HSE06 hybrid DFT run on regular arsenic-arsenic bond near the interface of Al2O3 with the arsenic-terminated (001) face of In0.5Ga0.5As, 1.2 Å deep in In0.5Ga0.5As, measured from interface 2, its As-terminated (001) bottom face adjoining Al2O3 (remark: one site in one model; shallow levels aren't counted; a lower state of another sort isn't counted) finished: charge state stable throughout the band gap of In0.5Ga0.5As = 0.00 e
ωB97X-D3(BJ) run on reactant complex of the gas-phase reaction Hf(N(CH3)2)3Cp + Si(NH2)4 → Hf(N(CH3)2)2(NH2)Cp + Si(NH2)3(N(CH3)2), singlet; second reactant: a molecular model of an amino group; surface modeled: silicon nitride finished: length of the Hf–N bond that is cleaved in the reaction = 2.06 angstrom, Mayer bond order (MBO) of the Hf–N bond cleaved during the reaction = 0.97, length of the Si–N bond that is cleaved in the reaction = 1.71 angstrom, Mayer bond order (MBO) of the Si–N bond cleaved during the reaction = 1.22, separation of the hafnium and nitrogen atoms between which the reaction forms a bond = 3.91 angstrom, Mayer bond order of the Hf–N bond formed in the reaction = 0.07
PBEsol ΔSCF on r2SCAN+rVV10 geometries run on bare (101) surface of anatase TiO2, surface Ti atom (bonded to H and 5 O; 0.7 Å below the adsorbate-free surface's top heavy atom) beside the adsorbed product of the step SiH3* → SiH2* + H* (earlier: SiH3(NiPr2) dissociates at its bond to NiPr2), surface coverage 0.86 nm⁻² (remark: its lab check passed, but had no case like this; its calibration, in a metal, may not carry over; the product may have lower forms; less sure, as electrons probably drifted into a level that the hole pulls down; less sure for a transition metal in a compound) finished: binding energy Eb of the titanium 2p3/2 level with respect to the vacuum level of the surface without adsorbates (calibrated to one measured line) = 462.38 eV
RPBE run on ZrSi2 (space group #63), nitrogen interstitial defect (N_i) (remark: not checked against measurements) finished: relative formation energy of N (most stable site = 0) under extreme Zr-rich conditions, at which a native defect forms at no energy cost = 0.76 eV, relative formation energy of N (most stable site = 0) under extreme Si-rich conditions, at which a native defect forms at no energy cost = 1.27 eV, defect formation energy relative to the lowest-energy N site, with chemical potentials halfway between their extremes = 0.02 eV
harmonic transition-state theory on rev-vdW-DF2 run on the reaction CH2C(O)CC(CH)O* → CH2C(O)CCO* + CH* on Ir(211) precovered with 3.7 O per nm², 1.09 nm² cell (remark: this method missed its lab check on clean surfaces' barriers) finished: log10 k_fwd (s⁻¹) at 200 °C = -0.3, log10 k_fwd (s⁻¹) at 300 °C = 2.3, log10 k_fwd (s⁻¹) at 400 °C = 4.2, log10 of the site-normalized backward rate constant in s⁻¹ at unit coverages, 300 °C = 0.8
LAK on r2SCAN geometries run on non-crystalline In-Zn oxide of metal composition In:Zn = 1:5, Zn atom (bonded to 4 O; 2.02 Å from the defect) at an O vacancy (charge +2; the missing O was bonded to 1 In and 3 Zn; nearest metals Zn at 2.0 Å, Zn at 2.2 Å, Zn at 2.5 Å, In at 2.6 Å and In at 3.3 Å) (remark: such values missed their lab check; a learned potential made the glass) finished: C_Q (e²qQ/h) of ⁶⁷Zn = 26.8 MHz
r2SCAN+rVV10 run on fully OH-passivated Si(111) (one group on each first-layer atom), band of the torsion of OH bonded to Si (2 modes per cell) at the reacting site after the step O-H* + HfCl4 → O-HfCl3* + HCl, cell area 1.2 nm² (remark: not checked against measurements; an idealized termination; the product may have lower forms) finished: infrared band strength per cell for out-of-plane polarisation = 0.3 km/mol
PBEsol on HSE06 geometries run on MgO (space group Fm-3m), Tc on Mg's site, charge +3, spin 1, about D4h symmetry, nucleus: Mg with 6 O at 2.03 to 2.18 Å, 3.06 Å from the atom with the most spin, mean of 8 alike finished: ²⁵Mg nuclear quadrupole coupling constant = -2.65 MHz, Voronoi atomic spin population ρ = 0.005 electrons
r2SCAN+rVV10 run on hydroxylated α-cristobalite SiO2(101) with 4.9 single silanols per nm², reaction O-Mn(iPr-amd)* + H2O → O-Mn(OH)* + HiPr-amd (co-reactant's ligand exchange; following O-H* + Mn(iPr-amd)2 → O-Mn(iPr-amd)* + HiPr-amd; the grafted Mn is bonded to one O and one OH of the surface; iPr-amd = N,N'-diisopropylacetamidinato), 1.63 nm² surface cell finished: ΔE_ZPE of adsorption, prior to reaction = 0.12 eV, zero-point energy correction to the reaction energy from the separated reactants to the separated products = 0.11 eV
RPBE run on tin at the coincidence-lattice interface between the (110) face of Mo and the (0001) face of Ti, 1.05 nm² of interface per solute atom, supercell with 15:14 surface cells, rotation angle 0.4°, in-plane strains in Ti of 1.4% and -0.6% (remark: the same calculation in r2SCAN missed its lab check; an idealized interface, with no sites tried inside the Ti; the partner has distorted; a lower, rearranged form isn't counted; the host has moments that may be an artifact) finished: Rice-Wang strengthening energy per solute atom (positive = strengthening, negative = embrittling), solute remaining on the Mo surface = -1.72 eV
rev-vdW-DF2 run on the reaction AlClI2* → AlI2* + Cl* on Al-terminated D023-ZrAl3(110) (remark: this method puts whole depositions too far uphill) finished: reaction energy for separately adsorbed reactants and products = -0.08 eV
r2SCAN+rVV10 run on alpha-PbO2-type polymorph of TiO2 with 1 beryllium and 2 antimony co-substituted for titanium in every 16 formula units, space group P1, fully optimized lattice, most stable atomic arrangement found (remark: not checked against measurements; the α-PbO2-type cell is partly reconstructed; the α-PbO2-type cell's phonons weren't tested) finished: mean Ti–X distance (X = bonded atom) = 1.934 angstrom, effective number of nearest neighbors around Ti = 5.4, mean Be–X distance (X = bonded atom) = 1.654 angstrom, effective number of nearest neighbors around Be = 3.8, mean Sb–X distance (X = bonded atom) = 1.982 angstrom, effective number of nearest neighbors around Sb = 6
r2SCAN meta-GGA run on amorphous multicomponent oxide with In, Ga and Zn cations in a mole ratio of 2:1:2, Ga atom (bonded to 5 O; 2.75 Å from the defect) at an O vacancy with one H 3.2 Å away (charge -1; as H on metal; the missing O was bonded to 1 In, 1 Ga and 2 Zn; the metals nearest to the vacant site are Ga at 1.5 Å, In at 1.9 Å, Zn at 2.2 Å, In at 3.0 Å and In at 3.6 Å) (remark: not checked against measurements; a learned potential made the glass; metals trap two of the electrons, and in HSE06 such forms are almost never as stable as charge +1; without the cell's charged background, about 0.2 eV higher per unit of positive charge; with the core hole its sign may differ) finished: ΔEB(Ga 1s, initial state) with respect to the pristine-film Ga average = 0.07 eV, initial-state Ga 1s core-level binding energy shift relative to the same atom in the defect-free structure = 0.33 eV
r2SCAN+rVV10 run on vacuum-separated Hf0.5Zr0.5O2 (011) slab containing 8 cation layers and constructed from the monoclinic structure (space group P21/c), Hf and Zr ordered on alternate planes, 3 peroxide-forming O added to each side of the 38 Å² slab cell (remark: not checked against measurements) finished: avg. cation Bader charge, cation layer no. 1 from higher-vacuum-level surface = 2.60 e, avg. cation Bader charge, cation layer no. 2 from higher-vacuum-level surface = 2.63 e, avg. cation Bader charge, cation layer no. 3 from higher-vacuum-level surface = 2.67 e, avg. cation Bader charge, cation layer no. 4 from higher-vacuum-level surface = 2.66 e, avg. cation Bader charge, cation layer no. 5 from higher-vacuum-level surface = 2.66 e, avg. cation Bader charge, cation layer no. 6 from higher-vacuum-level surface = 2.67 e
r2SCAN meta-GGA run on P63mc GaN containing 2.7×10²¹ cm⁻³ of F_N substitutional defects (6.25% of N sites), periodic array of neutral dopants, at the undoped r2SCAN lattice, third-lowest competing form, site symmetry 3m (remark: not checked against measurements) finished: energy relative to the preferred form with site symmetry m = 0.50 eV, mean NN distance dNN of F = 2.155 angstrom, minimum nearest-neighbour distance of F = 1.836 angstrom, longest bond distance from F to its first coordination shell = 2.261 angstrom, F displacement from the substitutional site = 0.65 angstrom
r2SCAN meta-GGA run on wurtzite AlN (space group P63mc), Ge on Al's site next to a vacancy of N, net spin 1 μB at charge +1 and 0 μB at charge 0 (remark: such energies were too low in their lab check) finished: vertical emission energy for radiative capture of an electron by the defect in charge state +1 = 1.21 eV, vertical optical transition energy for electron ionization at q = 0 = 2.80 eV, vertical transition energy for radiative hole capture, initial charge state 0 = 2.11 eV, vertical hole photoionization energy of the defect in charge state +1 = 3.70 eV